Q: What does r2SCAN give for IrNb₃(PO₄)₆ [No. 146]?
A: The volume is 14 Å³ per atom.

Q: What does r2SCAN give for Y2Ir4GaSn3 [P-4m2]?
A: The volume is 20 Å³ per atom.

Q: What does r2SCAN give for Rb₂Pb(CO₃)₂ [No. 166]?
A: The volume is 16 Å³ per atom.

Task: estimate the r2SCAN result for Pt₂AgZn [No. 166].
Answer: volume 15 Å³ per atom